Simulation summary

Within HSE06, Ta substituting for Nb (site 1 of 3) in Nb3MoAl2C2 [P3m1] (1 in 12) is found to have a density of states within about 0.4 eV of the Fermi energy of 0.295 states/eV per atom.
Within r2SCAN, Al on the In site (12-fold site) in Ca3In4Ge2 [P31m, no. 157] (1 in 12) is found to have a density of states within about 0.4 eV of the Fermi energy of 0.340 states/eV per atom.